First-principles data

PBE0 run on tetragonal ordered CdSe0.4Te0.6 (I-4m2) finished: calculated band gap = 1.76 eV [experiment: CdSe0.4Te0.6 (alloy): band gap 1.32 eV (minimum of gap versus composition)]